antipolar Pbca phase of HfO2 with Lu substituted on 6.25% of the cation sites and 1.56% of the O sites vacant for charge compensation, epitaxial constraint: polar phase (111), biaxial strain -2%, orientation of lowest energy for this phase, 1 SQS, Hf30Lu2O63 / r2SCAN+rVV10 / mean Bader charge of Lu 2.19 e / mean Bader charge of Hf 2.72 e / mean Bader charge of O -1.37 e